We ran DFT-r2SCAN on Pd3Pt4Ge [I4/mmm] and found that its orbital-resolved DOS at EF for Pd 4d (eV⁻¹ per Pd atom) is 1.28, its orbital-resolved DOS at EF for Pt 5d (eV⁻¹ per Pt atom) is 1.17, its orbital-resolved DOS at EF for Ge 4s (eV⁻¹ per Ge atom) is 0.13 and its orbital-resolved DOS at EF for Ge 4p (eV⁻¹ per Ge atom) is 0.13.

When intermetallic LuAg₄ [I4/m, #87] is calculated with DFT-r2SCAN, the width of the hyperbolic frequency range is 0.00 eV and the avg. Im ε_inter for λ from 800 to 2500 nm is 21.

We ran r2SCAN+rVV10 on C₁₀H₁₀Br₂Cl₄CoN₂ [P1̄, #2] and found that its N 2p orbital occupancy per atom is 2.8, its barycentre of the filled part of the N 2p band referenced to the valence band edge Ev is -7.33 eV, its H 1s orbital occupancy per atom is 0.6, its barycentre of the filled part of the H 1s band referenced to the valence band edge Ev is -7.16 eV, its Co 3d orbital occupancy per atom is 7.3 and its barycentre of the filled part of the Co 3d band referenced to the valence band edge Ev is -2.10 eV.

When MnTi₂(PO₄)₃ [R3̄c, #167] is calculated with r2SCAN+U, the ratio of bulk to shear moduli (K/G) is 2.28, the longitudinal wave speed cL is 8.34 km s⁻¹, the shear wave velocity is 4.39 km s⁻¹, the mean sound velocity vm is 4.91 km s⁻¹, the θD is 630 K and the minimum lattice contribution to the thermal conductivity is 1.8 W m-1 K-1.

We ran r2SCAN+rVV10 on Rb(O₂)₄ [C2/m, #12] and found that its first-neighbor distance r(O–O) is 1.22 angstrom and its closest Rb–O contact distance is 2.94 angstrom.

We ran DFT-r2SCAN on the hafnium nickel arsenide HfNiAs [Pnma, #62] and found that its volume-normalised absorption cross-section of a small spherical particle in water over 400–700 nm is 13 μm²/μm³ and its volume-normalised absorption cross-section of a small spherical particle in water over 700–1350 nm is 5.1 μm²/μm³.

We ran DFT-r2SCAN on Ca3Al2Si2 [Immm] and found that its B0 is 53 GPa.

We ran DFT-r2SCAN on Fr₂NaAsF₆ [Fm3̄m, #225] and found that its splitting of the top two valence bands is 2.18 eV.